Calculations on cubic MnNi₄Pd (F4̄3m) with r²SCAN + spin-orbit coupling yield a m_L(Mn) with spins along the a direction of 0.008 μ_B, a m_L(Ni) with spins along the a direction of 0.051 μ_B and a m_L(Pd) with spins along the a direction of 0.016 μ_B.